{"compound": "ZrBe5", "space_group": "#155", "method": "DFT (r2SCAN)", "calculated VBM–CBM gap [eV]": 0.00}
{"compound": "Nb2AsP (010)", "space_group": "#44", "system": "d_slab = 5.1 Å", "method": "DFT (LDA)", "calculated VBM–CBM gap [eV]": 0.00}
{"compound": "SnS2", "space_group": "Fdd2", "method": "DFT-PBE", "calculated VBM–CBM gap [eV]": 1.82, "measured": "SnS2 (P-3m1): band gap 2.1 eV (n-type)"}
{"compound": "Ta2O5 (110)", "space_group": "#65", "system": "d_slab = 3.7 Å", "method": "HSE06@PBE", "calculated VBM–CBM gap [eV]": 4.68, "measured": "bulk Ta2O5 (phase not stated): band gap 4.0 eV (approximate)"}
{"compound": "rock-salt AlN", "method": "GW (G0W0@PBEsol)", "calculated VBM–CBM gap [eV]": 6.35, "measured": "AlN (P63mc): band gap 6.02 eV (298 K, direct)"}
{"compound": "CoAl6", "system": "film, in (100) orientation,, ~9 Å thick ({310} of the parent cubic lattice), outermost Al replaced by Fe", "method": "DFT-PBE", "calculated VBM–CBM gap [eV]": 0.00}
{"compound": "YAl3N4", "space_group": "Pmmm", "method": "PBE+D2", "calculated VBM–CBM gap [eV]": 1.69}
{"compound": "diaspore (HAlO2)", "system": "(010) surface plane, d_slab = 7.1 Å", "method": "PBE0@PBE", "calculated VBM–CBM gap [eV]": 6.44}